Calculated properties

Task: estimate the HSE06 result for ordered Cd0.25Zn0.75O (P3m1).
Answer: κph(300 K) along a from HSE06 Boltzmann transport calculations 19.50 W m-1 K-1, κL along b at room temperature (BTE, HSE06) 19.50 W m-1 K-1, BTE-predicted c-direction phonon thermal conductivity κph at room temperature in HSE06 10.92 W m-1 K-1, Λ50 at room temperature (phonon BTE, HSE06) 59.3 nm, average lattice thermal conductivity without isotope scattering at room temperature from the Boltzmann transport equation using HSE06 17.66 W m-1 K-1 and τ_4ph⁻¹/τ_tot⁻¹ for heat-carrying phonons at room temperature (HSE06, Boltzmann equation) 11.2 %

Task: estimate the r2SCAN+rVV10 result for the (110) surface of Ga2GeO5 (Pnnm).
Answer: IP 7.91 eV